Calculated properties

GGA-PBEsol gives Mo6Ti (100) (space group C2/m) (8.9 Å film) a N(E) within ~0.2 eV of EF of 0.736 states/eV per atom.